Calculated properties

## BiAlO3 (R-3)
DD-RSH-CAM with spin-orbit coupling results
computed DD-RSH-CAM E$_g$(min. direct) − E$_g$(fundamental): 0.64 eV